First-principles data

- hydrogen interstitial defect in a-In-Hf-O, In/Hf = 5/1, electron chemical potential at the CBM, ½H2 as the reservoir: r2SCAN meta-GGA (remark: a learned potential made the glass; the activation energy is too high, to judge by measurements on In-Ga-Zn oxides) standard deviation among samples of the sum E_f(most stable site) + long-range Em, charge +1 0.06 eV
- monoclinic zirconium(IV) oxide [P2_1/c], Si_Zr–Si_Zr, charge -1, spin 1/2, about C1 symmetry, nucleus: Zr with 7 O at 2.07 to 2.26 Å, 3.37 Å from the atom with the most spin: r2SCAN on HSE06 geometries (remark: not checked against measurements; this charge is never the stable one) ⁹¹Zr nuclear quadrupole coupling constant (NQCC) -17.9 MHz
- C2H2* → 2 CH* on Co/Si-terminated CoSi2(110): harmonic transition-state theory on RPBE//rev-vdW-DF2 log10 kf(200 °C) in s⁻¹ -5.6, log10 kf(300 °C) in s⁻¹ -2.3, log10 kf(400 °C) in s⁻¹ 0.1, log10 of the reverse rate coefficient in s⁻¹ per surface site at 300 °C, for unit coverages of the reacting species -1.0, common logarithm of the reaction probability per molecule striking the surface from the gas at 300 °C -2.6
- (110)-oriented silicon in which every top surface atom carries one H atom, etch step (*Si)(*SiH)SiBr2 + Br2(g) → (*SiH)SiBr3 + *SiBr (Br2 breaking the Si-Si back bond; once the site has reacted with 1 HBr), simulation box with 1.25 nm² in-plane area: r2SCAN+rVV10 dipole change Δμ per cell along the outward surface normal (adsorbed-product state minus starting surface) -0.10 e Å
- amorphous In-Ga oxide (In:Ga = 1:5), Ga atom (bonded to 4 O; 3.75 Å from the defect) at interstitial H (charge -1; as a hydroxyl; nearest metals Ga at 2.4 Å, Ga at 2.5 Å, In at 2.6 Å, Ga at 3.0 Å and Ga at 3.1 Å): HSE06 on r2SCAN geometries (remark: such values missed their lab check; a learned potential made the glass; metals trap two of the electrons, and in HSE06 such forms are almost never as stable as charge +1) gallium-71 quadrupolar coupling C_Q -15.2 MHz
- short-circuited WN(0001)/Pca2_1-ZrO2(001)/WN(0001) heterostructure with each electrode terminated by its N plane, film: 8 cation layers, single domain, electrodes: NiAs-type WN strained to film, interfaces: abrupt, polarization reference: cubic fluorite: TASK on r2SCAN+rVV10 geometries (remark: the same calculation in HSE06 missed its lab check; the electrode is strained by up to 6.8%; an electrode reconstructed) n-type Schottky barrier with polarisation pointing away from the interface 1.50 eV, hole Schottky barrier height with polarization pointing toward the interface 1.39 eV
- N2O adsorbed on Mo(110) precovered with 4.5 N(CH3)2 per nm², 1.12 nm² cell: rev-vdW-DF2 (remark: this method missed its lab check on clean surfaces; an adsorbed state may be short-lived; it may split as it lands) adsorption energy, with more negative values meaning stronger binding -2.27 eV
- β-trisilicon tetranitride [P6_3/m], vanadium at the silicon position, charge 0, spin 1/2, about Cs symmetry, nucleus: Si with 4 N at 1.72 to 1.74 Å, 3.05 Å from the atom with the most spin, mean of 2 alike: r2SCAN on HSE06 geometries (remark: the isotropic part lacks core polarization) ²⁹Si isotropic hyperfine coupling constant -24.3 MHz, axial spin-dipolar term b of the ²⁹Si A-tensor (A∥ = a_iso + 2b) -1.16 MHz
- WOF4 adsorbed on Si-terminated tetragonal WSi2(112) precovered with 14.5 F per nm², 1.24 nm² cell: RPBE//rev-vdW-DF2 (remark: the same calculation in rev-vdW-DF2 missed its lab check on clean surfaces; the surface itself rearranges; the layer has a lower arrangement that the search missed; may include a further rebuilding of the surface) adsorption energy, with more negative values meaning stronger binding 0.16 eV
- α-cristobalite SiO2(101) surface with 4.9 single silanol groups per nm², band of the O-H stretch of OH bonded to Hf and Sn (one mode per cell) at the reacting site after the step Sn-O-H* + HfCl4 → Sn-O-HfCl3* + HCl (earlier: SnCl4 binds at O-H and loses Cl as HCl, then H2O replaces the grafted group's Cl with OH, releasing HCl (three times)), computational cell 1.6 nm² in area: r2SCAN+rVV10 (remark: such values missed their lab check in r2SCAN+rVV10; the product may have lower forms) ω_harm 3786 cm-1, anharmonic wavenumber ν̃_anh (Morse approximation) 3599 cm-1, vibrational wavenumber in the harmonic approximation with hydrogen exchanged for deuterium 2757 cm-1
- ScI3(ads) on (Al,Sc)-terminated Al3Sc(111) with CH3(ads) already present at 8.6 nm⁻², slab area 1.16 × 10⁻¹⁴ cm² per cell: RPBE//rev-vdW-DF2 (remark: the same calculation in rev-vdW-DF2 missed its lab check on clean surfaces) adsorption energy, with more negative values meaning stronger binding -0.48 eV
- gaseous CCl2, name: dichloromethylene: binary-encounter-Bethe (BEB) theory on G0W0 levels//ωB97X-D3(BJ) (remark: not checked against measurements) total electron ionization cross section at 12 eV 0.228 Å², total electron ionization cross section at 15 eV 1.08 Å², total electron ionization cross section at 20 eV 3.06 Å², total electron ionization cross section at 30 eV 5.85 Å², total electron ionization cross section at 50 eV 8.12 Å², total electron ionization cross section at 70 eV 8.53 Å²
- CH3CH2OH on (111)-oriented rhodium with a preadsorbed MeCp density of 1.9 × 10¹⁴ cm⁻², slab area 1.57 × 10⁻¹⁴ cm² per cell: rev-vdW-DF2 largest C-H bond length inside the adsorbate 1.11 Å, C–C bond distance in the adsorbate 1.51 Å, carbon–oxygen bond length in the adsorbate 1.45 Å, oxygen–hydrogen bond length in the adsorbate 0.99 Å
- 2H-tungsten(IV) selenide, N_Se–V_Se, 2H polytype, at the measured lattice, charge 0, C1 but nearly C3v symmetry, local vibrational mode: the 2nd highest of 3: r2SCAN meta-GGA harmonic ¹⁴N → ¹⁵N isotope shift for the defect N atom -22.7 cm-1
- bare (11-20) face of 4H-SiC, C atom (in C2H5O; bonded to 2 H, O and C) of reacted EtOH (split into C2H5O (on Si) and H (on C)), coverage 0.93 × 10¹⁴ cm⁻²: PBEsol ΔSCF on r2SCAN+rVV10 geometries (remark: other products may be lower) EB(C 1s) (adsorbate-free surface E_vac = 0, calibrated to one experimental line) 291.10 eV, XPS chemical shift of C 1s from the substrate component 3.00 eV
- hydroxylated rutile SnO2(110) at terminal and bridging OH coverages of 4.7 and 4.7 per nm², reaction O-SnMe3* + H2O → O-SnMe2(OH)* + CH4 (co-reactant's ligand exchange; following O-H* + SnMe4 → O-SnMe3* + CH4; the grafted Sn is bonded to one O of the surface), slab model with a 1.29 nm² lateral cell: rev-vdW-DF2//r2SCAN+rVV10 (remark: r2SCAN+rVV10 missed its lab check on barriers; other bonds change too; sensitive to the slab's thickness) activation energy with respect to the adsorbed reactant 1.52 eV, ETS relative to separated reactants 0.82 eV, reverse barrier height with respect to the products in their adsorbed state 1.92 eV
- BHF2* → BHF* + F* on Pt(111): rev-vdW-DF2 (remark: this method missed its lab check; only an estimate, as no saddle converged; further bonds break past the saddle; the top lies below the separated reactants or products) Ea from the adsorbed reactant 0.63 eV, transition-state energy relative to the gas-phase reactant 0.53 eV
- one Nb adatom at the triangular-microfaceted B step of the Al(111) surface: r2SCAN+rVV10 (remark: this method missed its lab check on metal adatoms; one such structure, met by chance) adsorption energy relative to the gas-phase atom after incorporation into or restructuring of the surface -6.437 eV
- exchange reaction Ti(CH3)Cl3(g) + SiH2I2(g) → TiCl3I(g) + SiH2ICH3(g): r2SCAN-D4//ωB97X-D3(BJ) (remark: not checked against measurements) ΔH_rxn at 298 K -83.3 kJ/mol
- amorphous In-Ga-Zn oxide (In:Ga:Zn = 4:1:1), In atom (with a share of the trapped electrons; neighbours O at 2.10, 2.14 and 2.41 Å; nearest metal Zn at 2.80 Å; 1.52 Å from the defect) at an O vacancy (charge 0; the missing O was bonded to 3 In and 2 Zn; nearest metals In at 1.5 Å, In at 2.3 Å, In at 2.4 Å, Zn at 2.4 Å and Zn at 2.5 Å): HSE06 ΔSCF on r2SCAN geometries (remark: not checked against measurements; a learned potential made the glass) ΔBE(In 3d) relative to the In mean in the defect-free film 0.07 eV
- amorphous In-Zn-O with In:Zn = 1:5, O atom (neighbours Zn at 1.95 Å (which has 4 O), Zn at 2.03 Å (4 O), Zn at 2.16 Å (4 O), In at 2.25 Å (6 O)), defect-free quenched configuration #3, spectral broadening 1 eV, measured ZnO peak used as the energy calibration standard: r2SCAN with a full core hole (remark: such values missed their lab check; a learned potential made the glass) O K-edge absorption onset at a cross section of 0.25 Mb 531.69 eV, centroid energy of the O K-edge absorption spectrum between 528 and 548 eV 537.95 eV, E_peak (O K-edge XAS, peak 1 of 3) 533.6 eV, E_peak (O K-edge XAS, 2nd of 3 peaks) 536.7 eV, position of the 3rd of 3 oxygen K-edge X-ray absorption peaks 543.0 eV
- amorphous mixed oxide of indium, gallium and zinc in the atomic proportions 2:3:1, O atom (neighbours Ga at 1.86 Å (which has 4 O), In at 2.04 Å (5 O), In at 2.31 Å (5 O); 1.98 Å from the defect) at an O vacancy (charge +2; the missing O was bonded to 1 In and 2 Ga; nearest metals Ga at 2.2 Å, In at 2.2 Å, Ga at 2.8 Å, Zn at 3.0 Å and In at 3.1 Å), broadened by 1 eV, energy scale aligned to the experimental peak of ZnO: r2SCAN with half a core hole (remark: such values missed their lab check; a learned potential made the glass) O K-edge absorption onset at a cross section of 0.25 Mb 531.37 eV, centroid energy of the O K-edge absorption spectrum between 528 and 548 eV 538.66 eV, E_peak (O K-edge XAS, peak 1 of 4) 532.9 eV, E_peak (O K-edge XAS, 2nd of 4 peaks) 539.1 eV, position of the 3rd of 4 oxygen K-edge X-ray absorption peaks 541.4 eV, energy position of peak 4 of 4 in the O K-edge X-ray absorption near-edge structure 544.5 eV
- gaseous Si(NMe2)(OMe)3, name: (dimethylamino)trimethoxysilane: binary-encounter-Bethe (BEB) theory on G0W0 levels//ωB97X-D3(BJ) (remark: this method missed its lab check) maximum total electron-impact ionization cross section 25.5 Å²
- TiSi2 (titanium disilicide) [Fddd], silver atoms randomly occupying titanium lattice sites, Ti-site fraction 9%, overall site fraction 2.9/100: LDA on PBEsol geometries Fermi-level DOS per atom 0.34 states/(eV atom)